| Crystal | Case | Functional | Remark | Result |
|---|---|---|---|---|
| freestanding (101)-oriented tetragonal Hf$_{0.5}$Zr$_{0.5}$O$_{2}$ (P42/nmc) thin film with a thickness of 6 cation layers | indexed on a 3.6 × 3.6 × 5.2 Å cell, Hf and Zr in alternate planes, with 2 H2O taken up on each face, doped with 2 La for Hf and 1 O vacancy per 45 Å² cell, dopants in the middle layers | r²SCAN+rVV10 | not checked against measurements; the doped film is only metastable; sensitive to the arrangement of H | mean change on doping in the bond vectors of cation layer 1 (counted from the face with the higher vacuum level before doping) 0.06 Å; mean change on doping in the bond vectors of cation layer 2 (counted from the face with the higher vacuum level before doping) 0.22 Å; mean change on doping in the bond vectors of cation layer 3 (counted from the face with the higher vacuum level before doping) 0.50 Å; mean change on doping in the bond vectors of cation layer 4 (counted from the face with the higher vacuum level before doping) 0.32 Å; mean change on doping in the bond vectors of cation layer 5 (counted from the face with the higher vacuum level before doping) 0.11 Å; mean change on doping in the bond vectors of cation layer 6 (counted from the face with the higher vacuum level before doping) 0.06 Å |
| a free-standing (100) film of 6 cation layers cut from polar orthorhombic (Pca21) ZrO2 | polar axis c, 1×2 cell, bare, doped with 2 Ga for Zr and 1 O vacancy per 51 Å² cell, dopants in the second cation layer | r²SCAN+rVV10 | not checked against measurements; includes the doped film's leaving its phase | mean change on doping in the bond vectors of cation layer 1 (counted from the face near the dopants) 0.59 Å; mean change on doping in the bond vectors of cation layer 2 (counted from the face near the dopants) 0.71 Å; mean change on doping in the bond vectors of cation layer 3 (counted from the face near the dopants) 0.66 Å; mean change on doping in the bond vectors of cation layer 4 (counted from the face near the dopants) 0.34 Å; mean change on doping in the bond vectors of cation layer 5 (counted from the face near the dopants) 0.56 Å; mean change on doping in the bond vectors of cation layer 6 (counted from the face near the dopants) 0.22 Å |
| a free-standing (101) film of 6 cation layers cut from tetragonal (P42/nmc) Hf0.5Zr0.5O2 | indexed on a 3.6 × 3.6 × 5.2 Å cell, Hf and Zr in alternate planes, with 2 H2O taken up on each face, doped with 1 Si for Hf per 45 Å² cell, dopants in the middle layers | r²SCAN+rVV10 | not checked against measurements; sensitive to the arrangement of H | mean change on doping in the bond vectors of cation layer 1 (counted from the face with the higher vacuum level before doping) 0.07 Å; mean change on doping in the bond vectors of cation layer 2 (counted from the face with the higher vacuum level before doping) 0.18 Å; mean change on doping in the bond vectors of cation layer 3 (counted from the face with the higher vacuum level before doping) 0.29 Å; mean change on doping in the bond vectors of cation layer 4 (counted from the face with the higher vacuum level before doping) 0.18 Å; mean change on doping in the bond vectors of cation layer 5 (counted from the face with the higher vacuum level before doping) 0.07 Å; mean change on doping in the bond vectors of cation layer 6 (counted from the face with the higher vacuum level before doping) 0.08 Å |
| unsupported (111) nanosheet comprising 6 cationic layers of m-ZrO$_{2}$ (P21/c) | unpassivated, 49 Å² cell containing 2 Al_Zr and 1 oxygen vacancy, dopants in the second cation layer from the surface | r²SCAN+rVV10 | not checked against measurements | mean change on doping in the bond vectors of cation layer 1 (counted from the face near the dopants) 0.75 Å; mean change on doping in the bond vectors of cation layer 2 (counted from the face near the dopants) 0.54 Å; mean change on doping in the bond vectors of cation layer 3 (counted from the face near the dopants) 0.08 Å; mean change on doping in the bond vectors of cation layer 4 (counted from the face near the dopants) 0.03 Å; mean change on doping in the bond vectors of cation layer 5 (counted from the face near the dopants) 0.01 Å; mean change on doping in the bond vectors of cation layer 6 (counted from the face near the dopants) 0.00 Å |
| unsupported ($\bar{1}$11) nanosheet comprising 6 cationic layers of m-Hf$_{0.5}$Zr$_{0.5}$O$_{2}$ (P21/c) | Hf and Zr in alternate planes, with 2 H2O taken up on each face, doped with 2 Gd for Hf and 1 O vacancy per 44 Å² cell, dopants in the middle layers | r²SCAN+rVV10 | not checked against measurements; sensitive to the arrangement of H | mean change on doping in the bond vectors of cation layer 1 (counted from the face with the higher vacuum level before doping) 0.01 Å; mean change on doping in the bond vectors of cation layer 2 (counted from the face with the higher vacuum level before doping) 0.02 Å; mean change on doping in the bond vectors of cation layer 3 (counted from the face with the higher vacuum level before doping) 0.07 Å; mean change on doping in the bond vectors of cation layer 4 (counted from the face with the higher vacuum level before doping) 0.50 Å; mean change on doping in the bond vectors of cation layer 5 (counted from the face with the higher vacuum level before doping) 0.23 Å; mean change on doping in the bond vectors of cation layer 6 (counted from the face with the higher vacuum level before doping) 0.12 Å |
| a free-standing (100) film of 6 cation layers cut from polar orthorhombic (Pca21) ZrO2 | polar axis c, 1×2 cell, bare, doped with 2 Lu for Zr and 1 O vacancy per 51 Å² cell, dopants in the second cation layer | r²SCAN+rVV10 | not checked against measurements; the doped film is only metastable | mean change on doping in the bond vectors of cation layer 1 (counted from the face near the dopants) 0.42 Å; mean change on doping in the bond vectors of cation layer 2 (counted from the face near the dopants) 0.35 Å; mean change on doping in the bond vectors of cation layer 3 (counted from the face near the dopants) 0.11 Å; mean change on doping in the bond vectors of cation layer 4 (counted from the face near the dopants) 0.04 Å; mean change on doping in the bond vectors of cation layer 5 (counted from the face near the dopants) 0.02 Å; mean change on doping in the bond vectors of cation layer 6 (counted from the face near the dopants) 0.01 Å |
| unsupported (100) nanosheet comprising 6 cationic layers of orthorhombic Pca21-ZrO$_{2}$ | c as the polar axis, adsorbate-free 1×2 supercell of area 51 Å² containing 1 Zn_Zr and 1 V_O, dopants in the first cation layer from the surface | r²SCAN+rVV10 | not checked against measurements | mean change on doping in the bond vectors of cation layer 1 (counted from the face near the dopants) 0.59 Å; mean change on doping in the bond vectors of cation layer 2 (counted from the face near the dopants) 0.24 Å; mean change on doping in the bond vectors of cation layer 3 (counted from the face near the dopants) 0.08 Å; mean change on doping in the bond vectors of cation layer 4 (counted from the face near the dopants) 0.02 Å; mean change on doping in the bond vectors of cation layer 5 (counted from the face near the dopants) 0.01 Å; mean change on doping in the bond vectors of cation layer 6 (counted from the face near the dopants) 0.01 Å |
| (100)-oriented freestanding β-Ga$_{2}$O$_{3}$ (C2/m) film 6 cation layers thick | (hkl) relative to a 12.2 Å × 3.0 Å × 5.8 Å cell, 2 × 1 in-plane supercell, adsorbate-free, 2 Mg on Ga sites with 1 V_O per 35 Å² cell, dopants one cation layer below the surface | r²SCAN+rVV10 | not checked against measurements | mean change on doping in the bond vectors of cation layer 1 (counted from the face near the dopants) 0.14 Å; mean change on doping in the bond vectors of cation layer 2 (counted from the face near the dopants) 0.64 Å; mean change on doping in the bond vectors of cation layer 3 (counted from the face near the dopants) 0.06 Å; mean change on doping in the bond vectors of cation layer 4 (counted from the face near the dopants) 0.01 Å; mean change on doping in the bond vectors of cation layer 5 (counted from the face near the dopants) 0.00 Å; mean change on doping in the bond vectors of cation layer 6 (counted from the face near the dopants) 0.00 Å |
| unsupported (0001) film of hexagonal (P-3m1) La$_{2}$O$_{3}$, 6 cation layers thick | indexed on a 3.9 × 3.9 × 6.1 Å cell, 2×2 cell, bare, doped with 2 N for O and 1 O vacancy per 53 Å² cell, dopants in the outermost cation layer | r²SCAN+rVV10 | not checked against measurements | mean change on doping in the bond vectors of cation layer 1 (counted from the face near the dopants) 0.58 Å; mean change on doping in the bond vectors of cation layer 2 (counted from the face near the dopants) 0.13 Å; mean change on doping in the bond vectors of cation layer 3 (counted from the face near the dopants) 0.02 Å; mean change on doping in the bond vectors of cation layer 4 (counted from the face near the dopants) 0.01 Å; mean change on doping in the bond vectors of cation layer 5 (counted from the face near the dopants) 0.01 Å; mean change on doping in the bond vectors of cation layer 6 (counted from the face near the dopants) 0.01 Å |
| substrate-free film of 7 cation layers cut parallel to (0001) from a wurtzite-type AlN crystal (P63mc) | 2×2 cell, 3 pairs of OH⁻ (+ face) and H⁺ (− face), 1 Al → In per 33 Å² cell, dopants in the outermost cation plane at the − face | r²SCAN+rVV10 | not checked against measurements | mean change on doping in the bond vectors of cation layer 1 (counted from the polarization's positive face) 0.00 Å; mean change on doping in the bond vectors of cation layer 2 (counted from the polarization's positive face) 0.00 Å; mean change on doping in the bond vectors of cation layer 3 (counted from the polarization's positive face) 0.00 Å; mean change on doping in the bond vectors of cation layer 4 (counted from the polarization's positive face) 0.01 Å; mean change on doping in the bond vectors of cation layer 5 (counted from the polarization's positive face) 0.02 Å; mean change on doping in the bond vectors of cation layer 6 (counted from the polarization's positive face) 0.06 Å |
| free-standing (001) slab of antipolar orthorhombic (Pbca) ZrO$_{2}$ with 6 cation layers | orientation indexed to a 10.1 × 5.3 × 5.1 Å cell, clean slab, 1 substitutional Si at Zr sites in each 53 Å² lateral cell, dopants one cation layer below the surface | r²SCAN+rVV10 | not checked against measurements | mean change on doping in the bond vectors of cation layer 1 (counted from the face near the dopants) 0.57 Å; mean change on doping in the bond vectors of cation layer 2 (counted from the face near the dopants) 0.46 Å; mean change on doping in the bond vectors of cation layer 3 (counted from the face near the dopants) 0.09 Å; mean change on doping in the bond vectors of cation layer 4 (counted from the face near the dopants) 0.02 Å; mean change on doping in the bond vectors of cation layer 5 (counted from the face near the dopants) 0.01 Å; mean change on doping in the bond vectors of cation layer 6 (counted from the face near the dopants) 0.00 Å |
| a free-standing (001) film of 6 cation layers cut from monoclinic (P21/c) Hf0.5Zr0.5O2 | Hf and Zr in alternate planes, 2×1 cell, bare, doped with 2 Y for Hf and 1 O vacancy per 53 Å² cell, dopants in the second cation layer at the face with the lower vacuum level before doping | r²SCAN+rVV10 | not checked against measurements | mean change on doping in the bond vectors of cation layer 1 (counted from the face with the higher vacuum level before doping) 0.04 Å; mean change on doping in the bond vectors of cation layer 2 (counted from the face with the higher vacuum level before doping) 0.05 Å; mean change on doping in the bond vectors of cation layer 3 (counted from the face with the higher vacuum level before doping) 0.08 Å; mean change on doping in the bond vectors of cation layer 4 (counted from the face with the higher vacuum level before doping) 0.20 Å; mean change on doping in the bond vectors of cation layer 5 (counted from the face with the higher vacuum level before doping) 0.59 Å; mean change on doping in the bond vectors of cation layer 6 (counted from the face with the higher vacuum level before doping) 0.78 Å |